First-principles data

PBEsol ΔSCF on r2SCAN+rVV10 geometries run on clean RuAl(110), C atom (bonded to 2 H, N and C) of intact adsorbed HNEtMe, coverage 1.00 × 10¹⁴ cm⁻² (remark: not checked against measurements) finished: core-level C 1s binding-energy shift (relative to C bonded to 2 H, N and C in gaseous HNEtMe, after adding the adsorbate-free surface's work function) = -0.41 eV
r2SCAN ΔSCF on r2SCAN+rVV10 geometries run on (101)-oriented α-cristobalite SiO₂ with a single-silanol surface concentration of 4.9 × 10¹⁴ cm⁻², C atom (in C4H11HfO3; bonded to 2 H, O and C; one of 2 alike) of the adsorbed product of the step O-Hf(OEt)3* + H2O → O-Hf(OH)(OEt)2* + EtOH (earlier: Hf(OEt)4 monomer binds at O-H and loses OEt as EtOH), coverage 0.61 × 10¹⁴ cm⁻² (remark: not checked against measurements; the product may have lower forms) finished: core-level C 1s binding-energy shift (relative to C bonded to 2 H, O and C in gaseous Hf(OEt)4) = -0.05 eV, initial-state part of the C 1s shift (relative to C bonded to 2 H, O and C in gaseous Hf(OEt)4) = 0.65 eV, final-state (screening) part of the C 1s shift (relative to C bonded to 2 H, O and C in gaseous Hf(OEt)4) = -0.70 eV